Simulation summary

monoclinic In3SbTe3 in Cm was studied in r²SCAN+rVV10, where its modulus of rigidity equals 15 GPa and its elastic modulus (E) equals 38 GPa.
orthorhombic KCuZrTe3 in Pnma (temperature: 300) was studied in Boltzmann equation in r²SCAN, where its direction-averaged lattice contribution to the thermal conductivity at room temperature from Boltzmann transport theory at the r2SCAN level equals 1.14 W/(m K), its κ_lat along the lowest-conductivity axis (T = 300 K, r²SCAN) equals 0.38 W/(m K), its lattice thermal conductivity anisotropy κ_max/κ_min at room temperature (r2SCAN) equals 5.6, its mean phonon Γ/ω (r2SCAN, 300 K) equals 3.3 % and its off-diagonal share of the lattice thermal conductivity at room temperature from r2SCAN Boltzmann transport equals 14.05 %.
monoclinic YSc2Te4 in C2/m was studied in r²SCAN+rVV10, where its formation energy from the elements equals -1.51 eV/atom.
antiperovskite Sc3AlC was studied in DFT (r2SCAN), where its formation energy from the elements equals -0.69 eV/atom.
cubic SrSmAl4 in F-43m was studied in isotropic Eliashberg theory in r²SCAN, where its superconducting T_c within the isotropic approximation to Eliashberg theory equals 0.2 K.
hexagonal Al4SiC4 in P63mc was studied in DFT (r2SCAN), where its κ_L along the highest-κ direction at room temperature (r2SCAN, BTE) equals 32.34 W/(m K) and its lattice thermal conductivity enhancement on isotopic purification at room temperature (r2SCAN) equals 0.84 %.
trigonal LiBiSnTe3 in P3m1 was studied in r²SCAN+rVV10, where its modulus of rigidity equals 20 GPa and its elastic modulus (E) equals 50 GPa.
Within DFT (r2SCAN), monoclinic dicalcium uranate in P21/c is found to have a mean atomic volume of 14.6 Å3/atom.
Within r²SCAN+rVV10, orthorhombic KNa2P in Pmmn is found to have a formation energy from the elements of -0.42 eV/atom.
Within hybrid DFT (HSE06), Th3OsTe2 in Cmcm (no spin) is found to have a mean atomic volume of 30.7 Å3/atom.
Within DFT (r2SCAN), Zn6VO4(PO4)3 in P1 (temperature: 300) is found to have a κ_L along the highest-κ direction at room temperature (r2SCAN, BTE) of 1.21 W/(m K), a κ_L (avg., isotopically pure, 300 K, r2SCAN-BTE) of 0.98 W/(m K), a Γ_4ph/Γ_total of heat-carrying phonons at room temperature (r2SCAN, BTE) of 20.5 %, a Λ_50 at room temperature (phonon BTE, r2SCAN) of 4.2 nm, a lattice thermal conductivity κ_a at room temperature from r2SCAN BTE calculations of 0.95 W/(m K) and a b-axis lattice thermal conductivity at room temperature from the Boltzmann transport equation with r2SCAN of 0.77 W/(m K).
NaLu2F7 in Cmm2 was studied in DFT (r2SCAN), where its magnetic moment equals 0.00 μB per atom.
A (101)-oriented surface of tetragonal AuGaSe2 in I-42d was studied in r²SCAN+rVV10, where its surface energy per unit area equals 0.28 J m⁻².
A (301)-oriented surface of orthorhombic MgFeCo in Imma was studied in DFT (r2SCAN), where its surface energy per unit area equals 1.81 J m⁻².
Within DFT (r2SCAN), Pd in Fm-3m is found to have an attenuation length at a wavelength of 30.4 nm from time-dependent DFT of 8.7 nm, an attenuation length at a wavelength of 58.4 nm from time-dependent DFT of 4.5 nm, a 30.4 nm reflectivity calculated with time-dependent DFT of 2.75 % and a 58.4 nm reflectivity calculated with time-dependent DFT of 19.0 %.
Within DFT (r2SCAN), YCu6O8I in Fm-3m is found to have a ρ_calc of 6.10 g/cc, an energy relative to competing phases of -3 meV atom⁻¹, a cohesive energy E_c of 4.44 eV/atom and a N(E_F) of 0.21 per eV per atom.
A (110)-oriented surface of cubic Be4TeO7 in F-43m was studied in DFT (r2SCAN), where its valence band maximum below the vacuum level equals 7.94 eV.
orthorhombic Ti3Sn2O10 in Cmm2 was studied in DFT (r2SCAN), where its ρ_calc equals 5.40 g/cc, its energy relative to competing phases equals 36 meV atom⁻¹ and its cohesive energy E_c equals 5.97 eV/atom.
tetragonal SrV4O9 in P4/n was studied in r²SCAN+U, where its wavenumber of the softest optical phonon equals 99 cm^-1.
monoclinic SnGeS3 in P21/c was studied in r²SCAN+rVV10, where its magnetic moment equals 0.00 μB per atom.
monoclinic Co3PdO6 in P2/m was studied in DFT (r2SCAN), where its compression modulus equals 222 GPa.
Within DFT (r2SCAN), CuMgVO4 in Cmcm is found to have a modulus of rigidity of 54 GPa and an elastic modulus (E) of 142 GPa.
The (100) surface of CaBi2Ta2O9 in I4/mmm was studied in DFT (r2SCAN), where its surface energy per unit area equals 0.98 J m⁻².
Within DFT (r2SCAN), Cd2As3I in C2/c is found to have a compression modulus of 42 GPa.
Within r²SCAN+U, orthorhombic Mo2O4(P2O7) in Pnma (remark: without LO-TO splitting) is found to have a maximum zone-center phonon frequency (no LO-TO splitting) of 1276 cm^-1.
Within rev-vdW-DF2, trigonal Cs6HgO2 in P-31m is found to have a mean atomic volume of 47.5 Å3/atom.
orthorhombic Au4InSb3 in Cmmm was studied in r²SCAN+rVV10, where its mean atomic volume equals 22.7 Å3/atom.
Within G0W0 with spin-orbit coupling, tetragonal germanium disulphide in I-42d is found to have a calculated bandgap of 4.31 eV. When GeS2 (phase not stated) is measured, the band gap is 3.4 eV.
Within DFT (r2SCAN), a (001)-oriented surface of tetragonal NdPt3B in P4mm is found to have a surface energy per unit area of 1.44 J m⁻².
monoclinic HgTeO4 in C2/c was studied in hybrid DFT (HSE06), where its calculated E_g (direct) equals 3.53 eV, its calculated band gap including spin-orbit coupling equals 3.49 eV, its ρ_calc equals 6.19 g/cc and its energy relative to competing phases equals 9 meV atom⁻¹.
Within the Boltzmann equation for a metal (on r²SCAN's electron-phonon coupling, with PBEsol's spin-orbit correction), rhombohedral TaW2C2 in R-3m is found to have a conduction-electron mean free path at room temperature calculated with r2SCAN plus any correction for spin-orbit interaction of 4.2 nm, a phonon contribution to the electrical resistivity at room temperature of 24.90 micro-ohm cm, a ρ(300 K) for 8 nm × 8 nm wire (r2SCAN, SOC-corrected where applicable) of 29.9 micro-ohm cm, a r2SCAN Drude scattering time τ of electrons at room temperature, including any SOC correction of 6.1 fs, a resistivity anisotropy ρ_max/ρ_min (r2SCAN, with any spin-orbit correction) of 1.71 and a minimum over directions of the phonon-limited resistivity ρ at room temperature (r2SCAN, with SOC correction if any) of 21.44 micro-ohm cm.
cubic Fe3Ni12Zn in Im-3m was studied in DFT (r2SCAN), where its magnetic moment equals 1.07 μB per atom.